Calculated properties

the gas-phase dissociative electron attachment e⁻ + Zr(SiMe3)Cl3 → Zr(SiMe3)Cl2⁻ + Cl by r²SCAN-D4//ωB97X-D3(BJ) (remark: not checked against measurements) -> thermochemical threshold energy at 0 K 3.71 eV